DFT results

Task: estimate the r2SCAN result for BeZnSe2 (Cm).
Answer: lattice constant a 12.65 Å, lattice constant b 3.815 Å, lattice constant c 6.661 Å, density 4.868 g/cm³, mean distance to the nearest neighbour 2.290 Å and β of the conventional cell 99.62 °

Task: estimate the r2SCAN result for La$_2$CoSi (No. 160).
Answer: lowest optical phonon at the zone centre (negative if imaginary) 67.11 cm⁻¹

Task: estimate the HSE06 result for YNiSi (No. 129).
Answer: volume 17.7 Å³/atom

Task: estimate the PBEsol result for Al3GaP2As2 (Amm2) (-1.6% uniaxial strain along [100]).
Answer: energy relative to the unstrained cell 2.074 meV/atom and uniaxial stress, positive in tension -1.940 GPa

Task: estimate the HSE06+D3(BJ) result for ZrSn$_2$S$_5$Se (No. 156) (under biaxial strain of +1.6% in the (0001) plane).
Answer: lowest optical phonon at the zone centre (negative if imaginary) 27.09 cm⁻¹

Q: What does LDA give for KAg$_2$RhF$_6$ (No. 148)?
A: The volume is 14.1 Å³/atom.

Task: estimate the PBEsol result for ordered ScP$_{0.25}$As$_{0.75}$ (No. 65).
Answer: lowest optical phonon at the zone centre (negative if imaginary) 115.2 cm⁻¹

Task: estimate the MACE-MPA-0 (machine-learned potential) result for BaYTe2 (P4/mmm).
Answer: elastic constant C44 15.65 GPa, Poisson's ratio (Hill average) 0.267, longitudinal speed of sound in a polycrystal 3.713 km/s, transverse speed of sound in a polycrystal 2.094 km/s and elastic Debye temperature 209.4 K

Task: estimate the HSE06 result for VAu7 (Fm-3m) (on the lattice of VRh7).
Answer: density of states within about 0.2 eV of the Fermi level 0.256 states/eV per atom, spin polarisation near the Fermi level -3.04 % and largest spin moment on one atom 2.649 μB

Q: What does r2SCAN give for HfZrMoN$_3$ (No. 186) (remark: doubtful)?
A: The resistivity from phonons at 300 K (in the basal plane) is 132.3 μΩ cm, the resistivity from phonons at 300 K (along c) is 358.7 μΩ cm, the electron-phonon coupling constant λ is 1.511 and the electrons' mean free path at 300 K is 1.087 nm.

Q: What does r2SCAN give for Cs$_2$SnCl$_2$I$_2$ (No. 139) (remark: without LO-TO splitting)?
A: The highest zone-center phonon is 113 cm-1.

Q: What does r2SCAN give for CdHg2ZnTeS3 (Amm2)?
A: The volume is 26.4 Å³/atom.

Task: estimate the PET-OMAD-S+D3(BJ) (machine-learned potential) result for Al$_8$PAs$_5$Sb$_2$ (No. 160) (remark: without LO-TO splitting).
Answer: highest zone-center phonon 443 cm-1

Q: What does MACE-MPA-0 (machine-learned potential) give for Li2TaBiO6 (R3) (+0.5% biaxial strain in the (0001) plane)?
A: The energy relative to the unstrained cell is 0.337 meV/atom and the mean in-plane stress, positive in tension is 0.911 GPa.

Task: estimate the HSE06 result for BaTiP$_2$O$_8$ (No. 164) (remark: doubtful).
Answer: electron effective mass 1.22 m_e

Q: What does r2SCAN give for Ga$_2$AlP$_2$As (No. 44) (under biaxial strain of +1% in the (010) plane)?
A: The lattice constant a is 3.947 Å, the lattice constant b is 11.66 Å, the lattice constant c is 5.581 Å, the density is 3.920 g/cm³, the mean distance to the nearest neighbour is 2.383 Å and the shortest distance from As to its first shell of neighbours is 2.447 Å.

Q: What does PET-OMat-S (machine-learned potential) give for Y$_2$CuIn (No. 225)?
A: The lowest optical phonon at the zone centre (negative if imaginary) is 38.94 cm⁻¹.

Q: What does r2SCAN+rVV10 give for HfPt$_4$Se$_9$Te (No. 156) (remark: without LO-TO splitting)?
A: The highest zone-center phonon is 234 cm-1.

Q: What does HISS give for YCo$_2$Zn (No. 160) (remark: doubtful: it relaxed to a cell whose proportions differ from the given one's by over 8%)?
A: The density of states within about 0.2 eV of the Fermi level is 0.355 states/eV per atom, the spin polarisation near the Fermi level is 17.16 % and the largest spin moment on one atom is 2.010 μB.

Task: estimate the PET-OMat-S (machine-learned potential) result for TaW$_2$S$_4$ (No. 12).
Answer: volume 16.6 Å³/atom

Q: What does r2SCAN+rVV10 give for Zr3Bi2 (R-3m)?
A: The volume is 25.6 Å³/atom.

Q: What does r2SCAN give for K$_2$SnSeTe (No. 11)?
A: The static dielectric constant is 12.8.

Task: estimate the HSE06 result for In$_4$PAsBi$_2$ (No. 111) (cell parameters taken from In$_4$PAsSb$_2$).
Answer: calculated band gap 0.00 eV

Task: estimate the PET-OMAD-S (machine-learned potential) result for K$_3$Sr$_3$P$_2$Sb (No. 189).
Answer: elastic constant C44 15.17 GPa and Poisson's ratio (Hill average) 0.399

Task: estimate the optB88-vdW result for Sc$_2$CF$_2$ (No. 166) (remark: doubtful: it includes the strain energy of another functional's geometry).
Answer: formation energy -2.64 eV/atom

Q: What does vdW-DF-cx give for Cu$_2$SiTe$_3$ (No. 8)?
A: The density of states within about 0.4 eV of the Fermi level is 0.184 states/eV per atom.

Q: What does r2SCAN give for Ta$_8$Si$_3$C (No. 164)?
A: The volume is 16.7 Å³/atom.

Task: estimate the PBEsol result for Cd$_2$Zn$_3$S$_2$Se$_3$ (No. 44) (under biaxial strain of +1% in the (001) plane) (remark: doubtful).
Answer: static dielectric constant 10.5

Q: What does LDA give for Fe$_2$AlSi (No. 123)?
A: The elastic Debye temperature is 703.8 K.

Task: estimate the HSE06 result for RhGa$_2$In (No. 119).
Answer: volume 16.5 Å³/atom

Q: What does PBEsol give for RbBiO$_2$ (No. 15)?
A: The volume is 21.0 Å³/atom.

Q: What does r2SCAN give for Na$_5$F$_4$Br (No. 87)?
A: The density is 2.945 g/cm³, the mean distance to the nearest neighbour is 2.261 Å, the lattice constant a is 7.721 Å, the lattice constant c is 5.123 Å and the mean distance from Na to its 6 nearest neighbours is 2.492 Å.